1. Ba5Sb4 (space group Cmce), (001) surface, film thickness 13.5 Å: r²SCAN IP 2.64 eV
2. ordered Ga0.2Al0.8N (space group I-4), (100) surface, film thickness 10.4 Å: PBEsol+D3(BJ) calculated band-gap energy 0.70 eV
3. AlCTi2 (space group R3m), (11-20) surface, film thickness 6.1 Å: HISS calculated band-gap energy 0.00 eV; vs measured: bulk AlCTi2 (MAX phase, P63/mmc): band gap = 0 eV (a metal, no gap)
4. AlAsSZn (space group R3m), (11-20) surface, film thickness 7.8 Å: HISS E_vac − E_CBM 3.40 eV